First-principles data

r2SCAN+rVV10 run on 41.8Ta2O5·25.5SrO·25.5ZrO2·7.1SiO2 glass (remark: a learned potential made the glass; this method failed its lab check; its conductivities tend to be low) finished: Allen-Feldman thermal conductivity at 300 K = 0.660 W/(m K), thermal diffusivity at 300 K = 0.302 mm²/s
r2SCAN+rVV10 run on 19.1Sc2O3·35.5TiO2·32.9ZrO2·12.5La2O3 glass (remark: a learned potential made the glass; this method failed its lab check; its conductivities tend to be low) finished: Allen-Feldman thermal conductivity at 300 K = 0.964 W/(m K), thermal diffusivity at 300 K = 0.391 mm²/s
r2SCAN+rVV10 run on amorphous As33Sb32Te35 (remark: a learned potential made the glass; this method failed its lab check; its conductivities tend to be low) finished: Allen-Feldman thermal conductivity at 300 K = 0.148 W/(m K), thermal diffusivity at 300 K = 0.117 mm²/s
r2SCAN+rVV10 run on amorphous Si57Y27Al16 oxide (remark: a learned potential made the glass; this method failed its lab check; its conductivities tend to be low) finished: Allen-Feldman thermal conductivity at 300 K = 0.810 W/(m K), thermal diffusivity at 300 K = 0.399 mm²/s
r2SCAN+rVV10 run on 52HfO2·48BaO glass (remark: a learned potential made the glass; this method failed its lab check; its conductivities tend to be low) finished: Allen-Feldman thermal conductivity at 300 K = 0.534 W/(m K), thermal diffusivity at 300 K = 0.272 mm²/s
r2SCAN+rVV10 run on amorphous Nb58La42 oxide (remark: a learned potential made the glass; this method failed its lab check; its conductivities tend to be low) finished: Allen-Feldman thermal conductivity at 300 K = 0.676 W/(m K), thermal diffusivity at 300 K = 0.316 mm²/s
r2SCAN+rVV10 run on Sb17Te47Se36 glass (remark: a learned potential made the glass; this method failed its lab check; its conductivities tend to be low) finished: Allen-Feldman thermal conductivity at 300 K = 0.151 W/(m K), thermal diffusivity at 300 K = 0.124 mm²/s
r2SCAN+rVV10 run on amorphous Ta73Al27 oxide (remark: a learned potential made the glass; this method failed its lab check; its conductivities tend to be low) finished: Allen-Feldman thermal conductivity at 300 K = 0.675 W/(m K), thermal diffusivity at 300 K = 0.305 mm²/s
r2SCAN+rVV10 run on Y18.18Hf18.18O63.64 glass (remark: a learned potential made the glass; this method failed its lab check; its conductivities tend to be low) finished: Allen-Feldman thermal conductivity at 300 K = 0.831 W/(m K), thermal diffusivity at 300 K = 0.343 mm²/s
r2SCAN+rVV10 run on Si39C41N13O7 glass (mass density 2.547 g cm⁻³) (remark: a learned potential made the glass; this method failed its lab check; its conductivities tend to be low) finished: Allen-Feldman thermal conductivity at 300 K = 1.09 W/(m K), thermal diffusivity at 300 K = 0.561 mm²/s
r2SCAN+rVV10 run on amorphous Al54Ba25Si16B5 oxide (remark: a learned potential made the glass; this method failed its lab check; its conductivities tend to be low) finished: Allen-Feldman thermal conductivity at 300 K = 0.685 W/(m K), thermal diffusivity at 300 K = 0.362 mm²/s
r2SCAN+rVV10 run on amorphous As22Se49S29 (remark: a learned potential made the glass; this method failed its lab check; its conductivities tend to be low) finished: Allen-Feldman thermal conductivity at 300 K = 0.134 W/(m K), thermal diffusivity at 300 K = 0.101 mm²/s